Calculated properties

Q: What does DFT-r2SCAN give for AlGa3PAs3 [No. 160] (under biaxial strain of -1.2% in the (11-20) plane)?
A: The calculated band gap is 1.44 eV.

Task: estimate the DFT-PBEsol result for AlAuCu6 [No. 187].
Answer: calculated band gap 0.00 eV

Q: What does r2SCAN+rVV10 give for WOBr2I2 [No. 12]?
A: The calculated band gap is 0.00 eV.

Task: estimate the r2SCANh result for LuMgNO [No. 123] (constrained to the MgScNO lattice).
Answer: calculated band gap 1.49 eV

Q: What does DFT-HSE06 give for Al6P3As2Sb [No. 25] (constrained to the Ga6P3As2Sb lattice)?
A: The calculated band gap is 1.36 eV.

Q: What does DFT-HSE06 give for MgCd4Se5 [I-4m2]?
A: The calculated band gap is 1.82 eV.

Q: What does DFT-HSE06 give for MgNaBN2 [No. 119] (-2.25% strain applied along the [001] axis)?
A: The calculated band gap is 2.97 eV.

Q: What does HSE12+SOC give for Ga3Y6Zn2Si [No. 107]?
A: The calculated band gap is 0.00 eV.